formula; space group; functional; result
Ba2In; Pnma; DFT-r2SCAN; "log moment slope with log volume 10.9; hydrostatic bulk modulus 12.9 GPa"
Ba2NF; I41/amd, No. 141; DFT-r2SCAN; "hole mass (in the ab plane) 0.55 m_e; hole mass (along c) 3.7 m_e"
LaAuZn2; Cmcm, No. 63; DFT-r2SCAN; "elastic constant (C44) 31.7 GPa; elastic constant (C55) 36.1 GPa; elastic constant (C66) 12.6 GPa"
Y2CTe; P63/mmc; DFT-r2SCAN; states at the Fermi level 0.089 per eV per atom